Computed values

Task: estimate the scalar-relativistic r2SCAN result for a single gas-phase pair of neutral P and Cu atoms (lowest electronic state found, head-on collision, vs. center-of-mass energy) (remark: not checked against measurements).
Answer: closest-approach distance at 1 eV 1.582 Å, closest-approach distance at 3 eV 1.504 Å, closest-approach distance at 10 eV 1.341 Å, closest-approach distance at 30 eV 1.130 Å, closest-approach distance at 100 eV 0.883 Å and closest-approach distance at 300 eV 0.685 Å

Q: What does scalar-relativistic r2SCAN give for an isolated pair of neutral Zr atoms (lowest electronic state found, head-on collision, by centre-of-mass energy) (remark: not checked against measurements)?
A: The closest-approach distance at 1000 eV is 0.652 Å and the closest-approach distance at 3000 eV is 0.466 Å.

Q: What does scalar-relativistic ωB97M-V give for a single gas-phase pair of neutral H and N atoms (lowest electronic state found, head-on collision, vs. center-of-mass energy) (remark: not checked against measurements)?
A: The closest-approach distance at 1000 eV is 0.0700 Å.

Task: estimate the scalar-relativistic CCSD(T) result for a single gas-phase pair of neutral I and Hf atoms (lowest electronic state found, head-on collision, vs. center-of-mass energy) (remark: not checked against measurements).
Answer: closest-approach distance at 300 eV 0.999 Å and closest-approach distance at 1000 eV 0.744 Å

Task: estimate the scalar-relativistic ωB97M-V result for an isolated pair of neutral Ni and I atoms (lowest electronic state found, head-on collision, by centre-of-mass energy) (remark: not checked against measurements).
Answer: closest-approach distance at 1 eV 1.809 Å, closest-approach distance at 3 eV 1.728 Å, closest-approach distance at 10 eV 1.564 Å, closest-approach distance at 30 eV 1.353 Å, closest-approach distance at 100 eV 1.093 Å and closest-approach distance at 300 eV 0.870 Å

Q: What does scalar-relativistic r2SCAN give for an isolated pair of neutral Be and Mn atoms (lowest electronic state found, head-on collision, by centre-of-mass energy) (remark: not checked against measurements)?
A: The closest-approach distance at 1000 eV is 0.2877 Å and the closest-approach distance at 3000 eV is 0.1709 Å.

Task: estimate the scalar-relativistic MP2 result for a single gas-phase pair of neutral Mg and Os atoms (lowest electronic state found, head-on collision, vs. center-of-mass energy) (remark: not checked against measurements; lacks spin-orbit coupling, which matters here).
Answer: closest-approach distance at 1 eV 2.021 Å, closest-approach distance at 3 eV 1.843 Å, closest-approach distance at 10 eV 1.571 Å, closest-approach distance at 30 eV 1.295 Å and closest-approach distance at 100 eV 1.018 Å

Task: estimate the scalar-relativistic PBE0 result for an isolated pair of neutral Li and S atoms (lowest electronic state found, head-on collision, by centre-of-mass energy) (remark: not checked against measurements).
Answer: closest-approach distance at 1000 eV 0.2217 Å and closest-approach distance at 3000 eV 0.1157 Å

Q: What does scalar-relativistic LDA give for an isolated neutral La–La atom pair (lowest electronic state found, head-on collision, vs. center-of-mass energy) (remark: not checked against measurements)?
A: The closest-approach distance at 1000 eV is 0.744 Å and the closest-approach distance at 3000 eV is 0.537 Å.

Q: What does scalar-relativistic ωB97M-V give for an isolated pair of neutral Al and Zr atoms (lowest electronic state found, head-on collision, by centre-of-mass energy) (remark: not checked against measurements)?
A: The closest-approach distance at 1 eV is 1.977 Å, the closest-approach distance at 3 eV is 1.818 Å, the closest-approach distance at 10 eV is 1.566 Å, the closest-approach distance at 30 eV is 1.306 Å, the closest-approach distance at 100 eV is 1.016 Å and the closest-approach distance at 300 eV is 0.737 Å.

Task: estimate the scalar-relativistic Hartree-Fock result for a single gas-phase pair of neutral Li and Mo atoms (lowest electronic state found, head-on collision, vs. center-of-mass energy) (remark: not checked against measurements).
Answer: closest-approach distance at 1 eV 2.119 Å, closest-approach distance at 3 eV 1.753 Å, closest-approach distance at 10 eV 1.337 Å, closest-approach distance at 30 eV 1.006 Å, closest-approach distance at 100 eV 0.720 Å and closest-approach distance at 300 eV 0.503 Å

Q: What does scalar-relativistic ωB97M-V give for a single gas-phase pair of neutral Be and In atoms (lowest electronic state found, head-on collision, vs. center-of-mass energy) (remark: not checked against measurements)?
A: The closest-approach distance at 1 eV is 1.946 Å, the closest-approach distance at 3 eV is 1.722 Å, the closest-approach distance at 10 eV is 1.385 Å, the closest-approach distance at 30 eV is 1.080 Å, the closest-approach distance at 100 eV is 0.798 Å and the closest-approach distance at 300 eV is 0.577 Å.

Q: What does scalar-relativistic MP2 give for a single gas-phase pair of neutral Br and Ir atoms (lowest electronic state found, head-on collision, vs. center-of-mass energy) (remark: not checked against measurements)?
A: The closest-approach distance at 300 eV is 0.931 Å, the closest-approach distance at 1000 eV is 0.688 Å and the closest-approach distance at 3000 eV is 0.508 Å.

Task: estimate the scalar-relativistic CCSD(T) result for an isolated pair of neutral Si atoms (lowest electronic state found, head-on collision, by centre-of-mass energy) (remark: not checked against measurements).
Answer: closest-approach distance at 1000 eV 0.3921 Å and closest-approach distance at 3000 eV 0.2386 Å

Q: What does scalar-relativistic LDA give for a single gas-phase pair of neutral F and Ti atoms (lowest electronic state found, head-on collision, vs. center-of-mass energy) (remark: not checked against measurements)?
A: The closest-approach distance at 1000 eV is 0.3786 Å and the closest-approach distance at 3000 eV is 0.2334 Å.

Q: What does scalar-relativistic r2SCAN give for an isolated neutral Re–Re atom pair (lowest electronic state found, head-on collision, vs. center-of-mass energy) (remark: not checked against measurements; lacks spin-orbit coupling, which matters here)?
A: The closest-approach distance at 1 eV is 1.719 Å, the closest-approach distance at 3 eV is 1.671 Å, the closest-approach distance at 10 eV is 1.563 Å, the closest-approach distance at 30 eV is 1.409 Å and the closest-approach distance at 100 eV is 1.196 Å.

Task: estimate the scalar-relativistic PBE0 result for a single gas-phase pair of neutral Ti and Rh atoms (lowest electronic state found, head-on collision, vs. center-of-mass energy) (remark: not checked against measurements).
Answer: closest-approach distance at 1000 eV 0.591 Å and closest-approach distance at 3000 eV 0.4069 Å

Q: What does scalar-relativistic r2SCAN give for a single gas-phase pair of neutral N and Lu atoms (lowest electronic state found, head-on collision, vs. center-of-mass energy) (remark: not checked against measurements)?
A: The closest-approach distance at 1 eV is 1.400 Å, the closest-approach distance at 3 eV is 1.344 Å, the closest-approach distance at 10 eV is 1.218 Å, the closest-approach distance at 30 eV is 1.050 Å, the closest-approach distance at 100 eV is 0.844 Å and the closest-approach distance at 300 eV is 0.653 Å.

Task: estimate the scalar-relativistic LDA result for an isolated pair of neutral Si and Te atoms (lowest electronic state found, head-on collision, by centre-of-mass energy) (remark: not checked against measurements).
Answer: closest-approach distance at 1 eV 1.715 Å, closest-approach distance at 3 eV 1.664 Å, closest-approach distance at 10 eV 1.537 Å, closest-approach distance at 30 eV 1.335 Å, closest-approach distance at 100 eV 1.044 Å and closest-approach distance at 300 eV 0.797 Å

Task: estimate the scalar-relativistic MP2 result for an isolated pair of neutral B and Ni atoms (lowest electronic state found, head-on collision, by centre-of-mass energy) (remark: not checked against measurements).
Answer: closest-approach distance at 30 eV 0.867 Å, closest-approach distance at 100 eV 0.676 Å, closest-approach distance at 300 eV 0.501 Å, closest-approach distance at 1000 eV 0.3178 Å and closest-approach distance at 3000 eV 0.196 Å

Task: estimate the scalar-relativistic Hartree-Fock result for a single gas-phase pair of neutral Te and I atoms (lowest electronic state found, head-on collision, vs. center-of-mass energy) (remark: not checked against measurements).
Answer: closest-approach distance at 1000 eV 0.751 Å and closest-approach distance at 3000 eV 0.537 Å

Q: What does scalar-relativistic Hartree-Fock give for an isolated pair of neutral Na and Ti atoms (lowest electronic state found, head-on collision, by centre-of-mass energy) (remark: not checked against measurements)?
A: The closest-approach distance at 1000 eV is 0.4112 Å and the closest-approach distance at 3000 eV is 0.2542 Å.

Q: What does scalar-relativistic Hartree-Fock give for a single gas-phase pair of neutral Ti and Zn atoms (lowest electronic state found, head-on collision, vs. center-of-mass energy) (remark: not checked against measurements)?
A: The closest-approach distance at 3 eV is 2.041 Å, the closest-approach distance at 10 eV is 1.612 Å, the closest-approach distance at 30 eV is 1.282 Å, the closest-approach distance at 100 eV is 0.974 Å, the closest-approach distance at 300 eV is 0.729 Å and the closest-approach distance at 1000 eV is 0.521 Å.

Task: estimate the scalar-relativistic LDA result for a single gas-phase pair of neutral Ar and Tl atoms (lowest electronic state found, head-on collision, vs. center-of-mass energy) (remark: not checked against measurements; lacks spin-orbit coupling, which matters here).
Answer: closest-approach distance at 1 eV 2.332 Å, closest-approach distance at 3 eV 2.069 Å, closest-approach distance at 10 eV 1.748 Å, closest-approach distance at 30 eV 1.449 Å and closest-approach distance at 100 eV 1.131 Å

Q: What does scalar-relativistic MP2 give for a single gas-phase pair of neutral Zn and Os atoms (lowest electronic state found, head-on collision, vs. center-of-mass energy) (remark: not checked against measurements; lacks spin-orbit coupling, which matters here)?
A: The closest-approach distance at 1 eV is 2.006 Å, the closest-approach distance at 3 eV is 1.853 Å, the closest-approach distance at 10 eV is 1.619 Å, the closest-approach distance at 30 eV is 1.374 Å and the closest-approach distance at 100 eV is 1.106 Å.

Task: estimate the scalar-relativistic r2SCAN result for a single gas-phase pair of neutral Ta and Bi atoms (lowest electronic state found, head-on collision, vs. center-of-mass energy) (remark: not checked against measurements).
Answer: closest-approach distance at 300 eV 1.037 Å, closest-approach distance at 1000 eV 0.786 Å and closest-approach distance at 3000 eV 0.592 Å

Q: What does scalar-relativistic MP2 give for a single gas-phase pair of neutral H and Ti atoms (lowest electronic state found, head-on collision, vs. center-of-mass energy) (remark: not checked against measurements)?
A: The closest-approach distance at 1 eV is 1.193 Å, the closest-approach distance at 3 eV is 1.082 Å, the closest-approach distance at 10 eV is 0.866 Å, the closest-approach distance at 30 eV is 0.647 Å, the closest-approach distance at 100 eV is 0.4383 Å and the closest-approach distance at 300 eV is 0.2786 Å.

Task: estimate the scalar-relativistic Hartree-Fock result for a single gas-phase pair of neutral Si and Ta atoms (lowest electronic state found, head-on collision, vs. center-of-mass energy) (remark: not checked against measurements).
Answer: closest-approach distance at 300 eV 0.796 Å, closest-approach distance at 1000 eV 0.561 Å and closest-approach distance at 3000 eV 0.3915 Å

Q: What does scalar-relativistic CCSD(T) give for a single gas-phase pair of neutral C and Cd atoms (lowest electronic state found, head-on collision, vs. center-of-mass energy) (remark: not checked against measurements)?
A: The closest-approach distance at 1000 eV is 0.4174 Å and the closest-approach distance at 3000 eV is 0.2676 Å.

Task: estimate the scalar-relativistic r2SCAN result for a single gas-phase pair of neutral Li and N atoms (lowest electronic state found, head-on collision, vs. center-of-mass energy) (remark: not checked against measurements).
Answer: closest-approach distance at 1000 eV 0.1458 Å and closest-approach distance at 3000 eV 0.0683 Å

Q: What does scalar-relativistic CCSD(T) give for a single gas-phase pair of neutral H and O atoms (lowest electronic state found, head-on collision, vs. center-of-mass energy) (remark: not checked against measurements)?
A: The closest-approach distance at 1000 eV is 0.0765 Å.

Task: estimate the scalar-relativistic PBE0 result for an isolated pair of neutral Be and Tc atoms (lowest electronic state found, head-on collision, by centre-of-mass energy) (remark: not checked against measurements).
Answer: closest-approach distance at 1000 eV 0.3538 Å and closest-approach distance at 3000 eV 0.2133 Å